A Nb substitutional on Si (Nb_Si) in CoSi2 (Fm-3m) was studied in DFT (PBEsol) (remark: not checked against measurements), where its formation energy relative to that of Nb's most stable site (extreme Co-rich limit, where a native defect costs no energy) equals 0.19 eV, its formation energy relative to that of Nb's most stable site (extreme Si-rich limit, where a native defect costs no energy) equals 0.61 eV and its formation energy relative to that of Nb's most stable site (chemical potentials midway between their two extremes) equals 0.40 eV.
Rh(C2H5)(PF3)2* → Rh(PF3)2* + C2H5* on Al/Rh-terminated RhAl(110) was studied in RPBE//rev-vdW-DF2, where its activation barrier from the adsorbed reactant equals 0.42 eV.
O adatom overlayer on Si-terminated WSi2(112) (tetragonal phase) (A = 1.24 nm²) was studied in rev-vdW-DF2 (remark: not checked against measurements; the surface itself rearranges; may be far too high, as forms that rebuild the surface were set aside), where its mean formation energy per adsorbate (12.1 per nm², against O2(g)) equals -3.74 eV, its mean formation energy per adsorbate (12.9 per nm², against O2(g)) equals -3.72 eV, its mean formation energy per adsorbate (14.5 per nm², against O2(g)) equals -3.67 eV and its mean formation energy per adsorbate (16.1 per nm², against O2(g)) equals -3.62 eV.
In2O3 (Ia-3) doped on In sites at an atomic ratio Al/(Al + In) = 6.25% (1.9×10²¹ cm⁻³) (charge-neutral periodic doping, site bonded to 6 oxygen atoms, cell fixed to the undoped r2SCAN lattice, dopant site symmetry -3, no spin-orbit interaction) was studied in DFT (r2SCAN) (remark: not checked against measurements; another form is close in energy, and other methods may prefer it), where its band velocity relative to the undoped band's (corrected for the array's band folding, conduction band, at the level that one electron per dopant would reach) equals 0.97, its spectral weight kept by the unfolded band (conduction band, at the level that one electron per dopant would reach) equals 97 %, its share of the band on Al (conduction band, at the level that one electron per dopant would reach) equals 0.8 % and its share of the band on the replaced atom before doping (conduction band, at the level that one electron per dopant would reach) equals 3.5 %.